crystal	system	method	remark	smallest distance between an aluminum atom and any molybdenum atom [Å]	minimum Al-Al distance [Å]	segregation-induced normal expansion of the grain boundary, relative to the undecorated boundary [Å]
Al at the grain boundary of a Σ7 (321)[-111] symmetric tilt bicrystal of bcc Mo	substitutional at Mo site, 5.38 solute atoms/nm²	r2SCAN	the solute changed the boundary's structure	2.51	2.73	-0.13